First-principles data

BaGe2P2 (P4_2mc) / r2SCAN+rVV10 / bulk modulus 57 GPa
BaMgHgSb2 (Pnma), temperature: 600, bands: hse06, carriers: holes, doping: 19 / phonons at Γ and the response to a field (r2SCAN+rVV10) / static permittivity, as AMSET was given it 30.1 / polar phonon's effective energy 11 meV
CsBaBiUO7 (Imma), temperature: 900, bands: hse06, carriers: electrons, doping: 19 / phonons at Γ and the response to a field (r2SCAN) / static permittivity, as AMSET was given it 16.9 / polar phonon's effective energy 42 meV
Co2Be6B (P-62m) / r2SCAN (remark: the magnetic order is undecided) / magnetic moment 0.00 μB per atom
Mg5Sn3(CN2)2N6 (R-3m) / r2SCAN / static dielectric constant 16.2
NaCu3TiSe4 (Cm) / r2SCAN / lattice thermal conductivity along a at 300 K by the Boltzmann equation in r2SCAN 1.40 W/(m K) / lattice thermal conductivity along b at 300 K by the Boltzmann equation in r2SCAN 1.78 W/(m K) / lattice thermal conductivity along c at 300 K by the Boltzmann equation in r2SCAN 0.54 W/(m K) / free path beyond which half of the heat is carried at 300 K by the Boltzmann equation in r2SCAN 31.7 nm / mean lattice thermal conductivity with one isotope of each element at 300 K by the Boltzmann equation in r2SCAN 1.24 W/(m K) / share of the heat-carrying phonons' scattering that is by four-phonon collisions at 300 K by the Boltzmann equation in r2SCAN 12.6 %
Sr6MgNiAg4 (Amm2) / r2SCAN / contrast of the reflectance between polarisations at 633 nm 9 points / mean ε2 of the transitions between bands from 800 to 2500 nm 28.8 / mean absorption of a small sphere in water from 700 to 1350 nm 7.3 μm² per μm³ / mean absorption of a small sphere in water from 400 to 700 nm 37.8 μm² per μm³
BaSnGeSbAs (R3m) / HSE06 / volume 29.8 Å³ per atom
KHg2NbMo2Te2Se4 (Amm2) / HSE06 / calculated least direct gap 1.13 eV
CaV2O6 (P312) / r2SCAN+U / calculated band gap 3.31 eV
NaLi3Ag2Sb2 (P-4m2) / r2SCAN / density 5.48 g/cm³ / energy above competing phases 17 meV/atom / cohesive energy 2.55 eV/atom
ScOF (P-6m2) / r2SCAN / shear modulus 42 GPa / Young's modulus 114 GPa
Bi3Se4 (R-3m) / r2SCAN+rVV10, from the Fermi surface / mean plasma frequency 3.10 eV
In5Ga3Te20 (I-4) / an independent-particle absorption spectrum (r2SCAN+rVV10, shifted to HSE06's gap) / calculated height of the onset of absorption above the band gap 0.07 eV
Cu6Al6Si11P20Se4 (P1) / HSE06 / calculated least direct gap 2.06 eV / calculated band gap with spin-orbit coupling 1.96 eV / density 3.30 g/cm³ / energy above competing phases 18 meV/atom
Cs6O (Fd-3m) / PBEsol, harmonic (remark: relaxed again to a volume 8% smaller than its try's) / lowest optical phonon at Γ (negative if imaginary) by PBEsol -6 cm⁻¹ / highest phonon at Γ without the LO shift by PBEsol 255 cm⁻¹ / top of the phonon spectrum by PBEsol 255 cm⁻¹
TmRu2 (P6_3/mmc), without spin polarization / r2SCAN / shear modulus 45 GPa / Young's modulus 125 GPa
CaCo5O10 (C2/c) / r2SCAN+U / Debye mean of the sound speeds 3.01 km/s / highest sound speed in any direction 8.26 km/s / lowest sound speed in any direction 1.96 km/s / acoustic impedance of a polycrystal 24.0 MRayl / least lattice thermal conductivity at 300 K by Cahill's model 1.12 W/(m K)
NbTe3 (Cmcm) / r2SCAN+rVV10, from the Fermi surface / mean plasma frequency 3.13 eV
MgVO2 (P4/mmm) / r2SCAN+U / density 4.57 g/cm³ / energy above competing phases 15 meV/atom
beta-Mg3Sb2(111) slab / r2SCAN / ionization energy 4.56 eV; vs measured: Mg3Sb2 (P-3m1): ionisation energy 3.8 eV (photoemission threshold)
Li2BaMg4 (I4/mmm) / r2SCAN / shear modulus 11 GPa / Young's modulus 29 GPa
CaLuHf2N4 (P2/m) / r2SCAN / bulk modulus 210 GPa
LiAgLu2Mg8S12 (P1), temperature: 300 / Boltzmann equation in PET-MAD, on a structure that the potential relaxed and DFT didn't / mean lattice thermal conductivity at 300 K by the Boltzmann equation in a learned potential 1.29 W/(m K) / lattice thermal conductivity in its best direction at 300 K by the Boltzmann equation in a learned potential 1.48 W/(m K) / lattice thermal conductivity in its worst direction at 300 K by the Boltzmann equation in a learned potential 1.09 W/(m K) / ratio of the best direction's lattice thermal conductivity to the worst's at 300 K by the Boltzmann equation in a learned potential 1.36 / mean lattice thermal conductivity with one isotope of each element at 300 K by the Boltzmann equation in a learned potential 1.30 W/(m K) / mean width of the phonons, as a share of their frequency, at 300 K by the Boltzmann equation in a learned potential 3.70 %